Computed values

| crystal | symmetry | functional | remark | result |
|---|---|---|---|---|
| ordered Cd0.5Zn0.5S0.75Se0.25 | P3m1 | PBEsol | - | hole effective mass m_h* harmonically averaged over directions 0.330 mₑ; modulus of rigidity (Hill average) 21.06 GPa; Young's modulus (Voigt–Reuss–Hill average) 56.91 GPa; c11 89.82 GPa; c12 47.92 GPa |
| ordered Cd0.25Hg0.25Zn0.5Te | I-4 | PBEsol | - | hole effective mass m_h* harmonically averaged over directions 0.107 mₑ; modulus of rigidity (Hill average) 18.58 GPa; Young's modulus (Voigt–Reuss–Hill average) 49.09 GPa; c11 61.64 GPa; c12 38.34 GPa |
| ordered Cs0.75Rb0.25PbBr3 | Pm | r2SCAN | - | hole effective mass m_h* harmonically averaged over directions 1.547 mₑ; maximum phonon frequency at Γ (simulation cell) 148.8 cm-1; energy relative to the composition-weighted average of CsPbBr3 and RbPbBr3 in their Pnma forms 0.148 meV/atom |
| In2ZnS2Te2 | P1 | r2SCAN | - | hole effective mass m_h* harmonically averaged over directions 0.318 mₑ; maximum phonon frequency at Γ (simulation cell) 300.3 cm-1 |
| ScLiSTe | R-3m | LDA | - | hole effective mass m_h* harmonically averaged over directions 1.089 mₑ |
| Al2CuPS2 | I-4m2 | PBEsol | - | hole effective mass m_h* harmonically averaged over directions 0.589 mₑ; modulus of rigidity (Hill average) 37.69 GPa; Young's modulus (Voigt–Reuss–Hill average) 99.12 GPa; c11 155.0 GPa; c12 44.42 GPa |
| Zn4CaSe4Te | Imm2 | WC | - | hole effective mass m_h* harmonically averaged over directions 0.671 mₑ |
| AlPSSe3 | P1 | r²SCAN-L | doubtful | hole effective mass m_h* harmonically averaged over directions 0.916 mₑ |